Crystal, Functional, Remark, "Surface reaction energy ΔE, each adsorbate in its own cell [eV]"
surface reaction cyclo[CH2CH2CH2CH2CH2CH]* → cyclo[CH2CH2CH2CH2CHCH]* + H* over the Si-terminated (110) plane of Mo5Si3, optB88-vdW//rev-vdW-DF2, not checked against measurements, -0.38